{"compound": "the reaction Ru(acac)2(CO)2* → Ru(acac)2(CO)* + CO* on Ru(0001) precovered with 23.9 B per nm²", "system": "1.59 nm² cell, acac: acetylacetonate", "method": "rev-vdW-DF2", "remark": "this method missed its lab check on clean surfaces' barriers; the barrier may be too high, as the path starts above the reactants' lowest state; the saddle has no imaginary mode on a rigid slab; the surface itself rearranges; the search may have missed a lower arrangement of the layer", "TS energy vs. gas-phase reactant [eV]": -0.86, "transition-state destabilisation relative to the clean surface, both energies referenced to the gas (positive = less stable) [eV]": 1.92}
{"compound": "the reaction NH3* → NH2* + H* on Mo(110) precovered with 2.3 acac per nm²", "system": "1.75 nm² cell, acac: acetylacetonate", "method": "r2SCAN+rVV10//rev-vdW-DF2", "remark": "the same calculation in rev-vdW-DF2 missed its lab check on clean surfaces' barriers; the layer has a lower arrangement that the search missed; any barrier to entering the layer is left out", "TS energy vs. gas-phase reactant [eV]": -0.45}
{"compound": "decomposition of surface-bound IrF6 to surface-bound IrF5 and F on Ir(211) with 7.3 coadsorbed CO per nm²", "system": "A = 1.09 nm²", "method": "RPBE//rev-vdW-DF2", "remark": "the layer has a lower arrangement that the search missed; the barrier may be too high, as the path starts above the reactants' lowest state; the layer rearranges into a higher form than its reference, and a lower one may exist; any barrier to entering the layer is left out", "TS energy vs. gas-phase reactant [eV]": 0.16}
{"compound": "elementary step Rh(hfac)(CO)2* → Rh(CF3C(O)CC(CF3)O)(CO)2* + H* on B-precovered Rh(111) (23.5 B/nm²)", "system": "1.57 nm² cell, hfac: hexafluoroacetylacetonate", "method": "RPBE//rev-vdW-DF2", "remark": "the layer has a lower arrangement that the search missed; the barrier may be too high, as the path starts above the reactants' lowest state; the surface itself rearranges; the layer rearranges into a higher form than its reference, and a lower one may exist; the search may have missed a lower arrangement of the layer; only an estimate, as no saddle converged", "TS energy vs. gas-phase reactant [eV]": 0.89, "transition-state destabilisation relative to the clean surface, both energies referenced to the gas (positive = less stable) [eV]": 0.02}
{"compound": "Al(CH3)2Cl* → Al(CH3)Cl* + CH3* on F-precovered (9.8 nm⁻²) Al/Ir-terminated IrAl(110)", "system": "A = 1.02 nm²", "method": "r2SCAN+rVV10//rev-vdW-DF2", "remark": "the same calculation in rev-vdW-DF2 missed its lab check on clean surfaces' barriers; the layer has a lower arrangement that the search missed; the barrier may be too high, as the path starts above the reactants' lowest state; the saddle has no imaginary mode on a rigid slab; the surface itself rearranges; the layer rearranges into a higher form than its reference, and a lower one may exist; the search may have missed a lower arrangement of the layer; may include a further rebuilding of the surface; an earlier saddle may be higher; further bonds break past the saddle", "TS energy vs. gas-phase reactant [eV]": -2.52}
{"compound": "the reaction WOF4* → WOF3* + F* on Si-terminated tetragonal WSi2(112) precovered with 7.2 H per nm²", "system": "1.24 nm² cell", "method": "r2SCAN+rVV10//rev-vdW-DF2", "remark": "the same calculation in rev-vdW-DF2 missed its lab check on clean surfaces' barriers; the barrier may be too high, as the path starts above the reactants' lowest state; the layer rearranges into a higher form than its reference, and a lower one may exist; any barrier to entering the layer is left out", "TS energy vs. gas-phase reactant [eV]": 0.17}
{"compound": "the reaction AlI3* → AlI2* + I* on Al/Sc-terminated Al3Sc(111) precovered with 8.6 Cl per nm²", "system": "1.16 nm² cell", "method": "optB88-vdW//rev-vdW-DF2", "remark": "the same calculation in rev-vdW-DF2 missed its lab check on clean surfaces' barriers; the saddle has no imaginary mode on a rigid slab; any barrier to entering the layer is left out", "TS energy vs. gas-phase reactant [eV]": 0.16}
{"compound": "elementary step Si2H6* → SiH3SiH2* + H* on RuSi(110) (CsCl structure, Ru/Si termination) precovered with 7.2 Cl nm⁻²", "system": "A = 0.97 nm²", "method": "optB88-vdW//rev-vdW-DF2", "remark": "the same calculation in rev-vdW-DF2 missed its lab check on clean surfaces' barriers; the surface itself rearranges; the layer rearranges into a higher form than its reference, and a lower one may exist; any barrier to entering the layer is left out", "TS energy vs. gas-phase reactant [eV]": -0.87}
{"compound": "the reaction SiH2I2* → SiHI2* + H* on Si-terminated C54-TiSi2(111) precovered with 10.3 CH3 per nm²", "system": "1.36 nm² cell", "method": "optB88-vdW//rev-vdW-DF2", "remark": "the same calculation in rev-vdW-DF2 missed its lab check on clean surfaces' barriers; the layer has a lower arrangement that the search missed; the surface itself rearranges; counts from the reactant's rearranged layer; may include a further rebuilding of the surface; the barrier may be too low, as DFT didn't follow the whole path", "TS energy vs. gas-phase reactant [eV]": 0.93}
{"compound": "SiH3Cl* → SiH2Cl* + H* on TaSi2(10-12), Si-terminated, 3.9 N(CH3)2 nm⁻² precoverage", "system": "A = 1.53 nm²", "method": "RPBE//rev-vdW-DF2", "remark": "the saddle has no imaginary mode on a rigid slab; the layer rearranges into a higher form than its reference, and a lower one may exist; any barrier to entering the layer is left out", "TS energy vs. gas-phase reactant [eV]": 0.83}
{"compound": "reaction Al(N(CH3)2)3* → Al(N(CH3)2)2* + N(CH3)2* on Al-terminated RuAl(100) precovered with 3.1 N(CH3)2 per nm²", "system": "A = 1.61 nm²", "method": "optB88-vdW//rev-vdW-DF2", "remark": "the same calculation in rev-vdW-DF2 missed its lab check on clean surfaces' barriers; the layer rearranges into a higher form than its reference, and a lower one may exist; the search may have missed a lower arrangement of the layer; any barrier to entering the layer is left out", "TS energy vs. gas-phase reactant [eV]": -1.65}
{"compound": "SiH3Cl* → SiH3* + Cl* over Si-terminated tetragonal MoSi2(112) in the presence of 9.7 CO per nm²", "system": "A = 1.24 nm²", "method": "rev-vdW-DF2", "remark": "this method missed its lab check on clean surfaces' barriers; the layer has a lower arrangement that the search missed; the surface itself rearranges; counts from the reactant's rearranged layer; the top may be too high, as its layer is in a higher form than the reactant's; may include a further rebuilding of the surface; only an estimate, as no saddle converged", "TS energy vs. gas-phase reactant [eV]": 1.61}